Calculated properties

formula; symmetry; system; method; result
WCl6; R-3; at 3 GPa; DD-RSH-CAM; calculated band gap 2.89 eV
Ir3NiSi2; P-4m2; -; LAK; average DOS within approximately ±0.4 eV of the Fermi level 0.555 states/eV per atom
GaVO4; Cmcm, orthorhombic; -1.5% [100] uniaxial strain; TASK; calculated E_g^dir 4.093 eV
TaNbRu3; I4mm, tetragonal; -; DFT-PBEsol; "average DOS within approximately ±0.4 eV of the Fermi level 0.735 states/eV per atom; energy difference ΔE with respect to the Cmcm ordered configuration -0.856 meV per atom"